First-principles data

Q: What does transition-state theory on HSE06-D3(BJ)//r2SCAN+rVV10 give for tricarbonyl(trimethylenemethane)ruthenium adsorbed on a full inhibitor layer of pivalic acid (bound by tBuCOOH + OH* → C5H9O2* + H2O; 2.8 per nm²) on amorphous SiO₂ with 4.1×10¹⁴ OH/cm² (10 Pa gas pressure, 1.45 nm² cell) (remark: not checked against measurements; one patch of a glass that a learned potential made; the slab has a lower form; with estimated vibrations)?
A: The log10 of the equilibrium fractional coverage by the intact molecule, ignoring reactions (250 °C) is -8.3.

Q: What does transition-state theory on r2SCAN+rVV10 give for NH3 adsorbed on a full inhibitor layer of acetic acid (bound by AcOH → C2H3O2* + ½ H2; 7.4 per nm²) on bare W(110) (1.48 nm² cell, gas at 10 Pa) (remark: this method missed its lab check on layers' densities and losses)?
A: The log10 of the equilibrium fractional coverage by the intact molecule, ignoring reactions (250 °C) is -7.8.